Formula & Space group & System & experiment & Method & Result \\
\hline
Li$_{22}$BeCl$_{24}$ & P-42m, No. 111 & - & - & r2SCAN & density 1.74 g cm⁻³; ΔE vs. competing phases 7 meV atom⁻¹; E$_{coh}$ per atom 3.52 eV atom⁻¹ \\
Rb2TiIr2WO12 & Cm & - & - & r2SCAN & density 6.15 g cm⁻³; ΔE vs. competing phases 43 meV atom⁻¹; E$_{coh}$ per atom 5.22 eV atom⁻¹ \\
Zn2SnSiN4 & Pmn21 & - & - & r2SCAN & density 5.90 g cm⁻³; ΔE vs. competing phases 21 meV atom⁻¹; E$_{coh}$ per atom 4.26 eV atom⁻¹ \\
ZrMo$_2$O$_8$ & P-3m1, No. 164 & - & ZrMo2O8 (monoclinic, C2/c): density 4.771 g/cm³ (powder, X-ray density, X-ray diffraction) & r2SCAN & density 3.71 g cm⁻³; ΔE vs. competing phases 6 meV atom⁻¹; E$_{coh}$ per atom 6.14 eV atom⁻¹ \\
CaV$_2$O$_6$ & P2/c, No. 13 & - & - & r2SCAN+U & density 2.92 g cm⁻³; ΔE vs. competing phases 41 meV atom⁻¹ \\
Y$_2$ZrBeB$_5$ & P-6m2, No. 187 & - & - & r2SCAN & density 5.09 g cm⁻³; ΔE vs. competing phases 115 meV atom⁻¹; electronic density of states at the Fermi level N(E$_F$) 0.32 per eV per atom \\
InGeAsS & R3m, No. 160 & - & - & r2SCAN & density 4.63 g cm⁻³; ΔE vs. competing phases 42 meV atom⁻¹; E$_{coh}$ per atom 3.39 eV atom⁻¹ \\
YB$_2$C$_2$ & Pbam, No. 55 & - & - & r2SCAN & density 4.25 g cm⁻³; ΔE vs. competing phases 30 meV atom⁻¹; E$_{coh}$ per atom 6.84 eV atom⁻¹; electronic density of states at the Fermi level N(E$_F$) 0.19 per eV per atom \\
TaIrSi & F-43m, No. 216 & - & - & r2SCAN+rVV10 & density 12.95 g cm⁻³; ΔE vs. competing phases 78 meV atom⁻¹; E$_{coh}$ per atom 7.72 eV atom⁻¹ \\
Y$_4$ZnS$_3$ & I4/mmm, No. 139 & - & - & r2SCAN & density 4.86 g cm⁻³; ΔE vs. competing phases 11 meV atom⁻¹; E$_{coh}$ per atom 5.15 eV atom⁻¹; electronic density of states at the Fermi level N(E$_F$) 0.31 per eV per atom \\
Na$_4$CoGa$_3$O$_8$ & R-3m, No. 166 & - & - & r2SCAN+rVV10 & density 5.22 g cm⁻³; ΔE vs. competing phases 48 meV atom⁻¹; E$_{coh}$ per atom 4.52 eV atom⁻¹ \\
CaCu$_2$O$_2$ & I4$_1$/amd, No. 141 & - & - & r2SCAN & density 5.07 g cm⁻³; ΔE vs. competing phases 71 meV atom⁻¹; E$_{coh}$ per atom 4.65 eV atom⁻¹ \\
Mg$_2$In$_4$Se$_3$S$_5$ & Cm, No. 8 & - & - & r2SCAN+rVV10 & density 4.62 g cm⁻³; ΔE vs. competing phases 18 meV atom⁻¹; E$_{coh}$ per atom 3.69 eV atom⁻¹ \\
AlSbTe & Pnma, No. 62 & - & - & r2SCAN+rVV10 & density 4.78 g cm⁻³; ΔE vs. competing phases 29 meV atom⁻¹; E$_{coh}$ per atom 3.33 eV atom⁻¹ \\
MgRuAlB$_6$ & Pbam, No. 55 & - & - & r2SCAN+rVV10 & density 4.45 g cm⁻³; ΔE vs. competing phases 39 meV atom⁻¹; E$_{coh}$ per atom 5.81 eV atom⁻¹; electronic density of states at the Fermi level N(E$_F$) 0.04 per eV per atom \\
BiAsTe$_2$S & R3m, No. 160 & - & - & rev-vdW-DF2 & density 6.67 g cm⁻³; ΔE vs. competing phases 38 meV atom⁻¹ \\
BiInTe & Pnma, No. 62 & - & - & optB88-vdW & density 7.03 g cm⁻³; ΔE vs. competing phases -7 meV atom⁻¹ \\
HfTi$_2$ & P6/mmm, No. 191 & - & - & r2SCAN & density 7.93 g cm⁻³; ΔE vs. competing phases -17 meV atom⁻¹; E$_{coh}$ per atom 5.26 eV atom⁻¹; electronic density of states at the Fermi level N(E$_F$) 0.57 per eV per atom \\
Ta$_4$Ir$_4$Sn$_3$Sb & P-43m, No. 215 & - & - & r2SCAN & density 13.76 g cm⁻³; E$_{coh}$ per atom 6.60 eV atom⁻¹; electronic density of states at the Fermi level N(E$_F$) 0.558 per eV per atom \\
Ti$_3$MoN$_4$ & P6$_3$/mmc, No. 194 & - & - & r2SCAN & density 6.35 g cm⁻³; ΔE vs. competing phases 69 meV atom⁻¹; E$_{coh}$ per atom 6.37 eV atom⁻¹; electronic density of states at the Fermi level N(E$_F$) 0.54 per eV per atom \\
OsO$_2$ & Pbcn, No. 60 & - & OsO2 (P42/mnm): cohesive energy 5.47 eV per atom (heats of formation); OsO2 (phase not stated): density 11.4 g/cm³ (tetragonal) & r2SCAN & density 11.90 g cm⁻³; ΔE vs. competing phases 34 meV atom⁻¹; E$_{coh}$ per atom 5.61 eV atom⁻¹; electronic density of states at the Fermi level N(E$_F$) 0.37 per eV per atom \\
Be3Fe2Si6O18 & P6/mcc & - & - & r2SCAN+U & density 2.80 g cm⁻³; ΔE vs. competing phases 8 meV atom⁻¹ \\
Cu$_2$Al$_2$Te$_3$Se & C2, No. 5 & - & - & r2SCAN+rVV10 & density 5.23 g cm⁻³; ΔE vs. competing phases 13 meV atom⁻¹; E$_{coh}$ per atom 3.72 eV atom⁻¹ \\
Al$_7$B$_{12}$ & Immm, No. 71 & no spin & - & r2SCAN & density 3.18 g cm⁻³; E$_{coh}$ per atom 5.23 eV atom⁻¹; electronic density of states at the Fermi level N(E$_F$) 0.127 per eV per atom \\
Ba$_2$Ta$_5$Nb$_9$WO$_{32}$ & P1, No. 1 & - & - & r2SCAN & density 7.19 g cm⁻³; ΔE vs. competing phases 25 meV atom⁻¹; E$_{coh}$ per atom 7.00 eV atom⁻¹ \\
MgAl$_2$As$_2$ & R-3m, No. 166 & - & - & r2SCAN & density 3.54 g cm⁻³; ΔE vs. competing phases 124 meV atom⁻¹; E$_{coh}$ per atom 3.40 eV atom⁻¹ \\
AgCuSiTe$_3$ & Cc, No. 9 & - & - & r2SCAN & density 5.75 g cm⁻³; ΔE vs. competing phases 21 meV atom⁻¹; E$_{coh}$ per atom 3.14 eV atom⁻¹ \\
Cd$_2$ZnBe$_7$Te$_{10}$ & P1, No. 1 & - & - & r2SCAN+rVV10 & density 5.41 g cm⁻³; ΔE vs. competing phases 24 meV atom⁻¹; E$_{coh}$ per atom 3.29 eV atom⁻¹ \\
LiGe$_2$SbTe$_4$ & R3m, No. 160 & - & - & r2SCAN+rVV10 & density 5.93 g cm⁻³; ΔE vs. competing phases 34 meV atom⁻¹; E$_{coh}$ per atom 3.08 eV atom⁻¹ \\
Li$_4$ScTi$_3$O$_8$ & P-4m2, No. 115 & - & - & r2SCAN & density 3.94 g cm⁻³; ΔE vs. competing phases 17 meV atom⁻¹; electronic density of states at the Fermi level N(E$_F$) 0.22 per eV per atom \\
ZrCoSb & P6$_3$mc, No. 186 & - & - & r2SCAN & density 8.30 g cm⁻³; ΔE vs. competing phases 167 meV atom⁻¹; E$_{coh}$ per atom 4.92 eV atom⁻¹; electronic density of states at the Fermi level N(E$_F$) 0.04 per eV per atom \\
PtSiS & P213 & - & - & r2SCAN+rVV10 & density 8.72 g cm⁻³; ΔE vs. competing phases 36 meV atom⁻¹; E$_{coh}$ per atom 5.47 eV atom⁻¹ \\